Calculated properties

La1 Pt1 Rh2 [R3̄m] by DFT (r2SCAN) => resistivity times mean free path along worst axis 23.5 ×10⁻¹⁶ Ω m²
In1 Se2 Zr1 [C2/m] by r²SCAN+rVV10 => unscreened plasma energy of free electrons 3.95 eV, least unscreened plasma energy over polarisations 1.92 eV, lowest plasmon 17.23 eV, sunlight absorbed by an opaque piece 56 %, daylight through a 10 nm film 38 %, width of hyperbolic range 0.48 eV